Simulation summary

BiSbSTe2, sheet by DFT-HSE06 => conduction band minimum below the vacuum level 4.3 eV
rhombohedral Zr4HfN5 (space group R-3m) by WC => density of states within about 0.2 eV of the Fermi energy 0.325 states/eV per atom
rhombohedral ScInO3 (space group R3c), at 3 GPa by DFT-PBEsol => lowest optical phonon frequency at Γ (imaginary shown as negative) 143.7 cm⁻¹, average high-frequency dielectric constant 4.771, static refractive index n(0) averaged over directions 2.184, linear birefringence (e-ray index minus o-ray index) -0.072
cubic ZrGa12 (space group Fm-3m) by PET-OMat-S (machine-learned potential) => C11 27.66 GPa, C12 50.29 GPa, C44 20.11 GPa
ZrSiO4 (space group I41/amd), +1.5% uniaxial strain along [001] by PBE0@PBE => theoretical direct band gap 7.989 eV
tetragonal Ag3MnO3 (space group P42/mnm) by DFT-r2SCAN => largest on-site spin moment 3.600 μ_B
orthorhombic Ba3B2N4 (space group P212121), under biaxial strain of +1.6% in the (001) plane by DFT-PBEsol => theoretical VBM–CBM gap 2.5 eV
rhombohedral Pt3Pb2TeS (space group R3m), under biaxial strain of -1.5% in the (0001) plane by DFT-PBE => V/N 23 A^3/atom